According to r²SCAN+rVV10, MoO2Cl2 adsorbed on a full inhibitor layer of aniline (bound by aniline → C6H6N* + H*; 1.4 per nm²), less one molecule per cell, on dried amorphous SiO2, with strained, exposed Si and 1.4 free OH per nm² (1.45 nm² cell) (remark: not checked against measurements; one patch of a glass that a learned potential made; the slab has a lower form) has a molecular adsorption energy (negative if bound) of -0.85 eV.